In experiments on unstrained MnTe2 (cubic, Pa-3), the ordered moment is 5 μB (for Mn, 4.2 K). hybrid DFT (HSE06) gives MnTe2 (space group Cmce) (-0.8% biaxial strain in the (001) plane) a largest spin moment on one atom of 3.847 μB. In experiments on K2NiF4 (I4/mmm), the ordered moment is 2 μB (K2NiF4 type, for Ni). DFT (r2SCAN) predicts that K2NiF4 (space group I4/mmm) (remark: not the ground state) has a largest spin moment on one atom of 1.729 μB.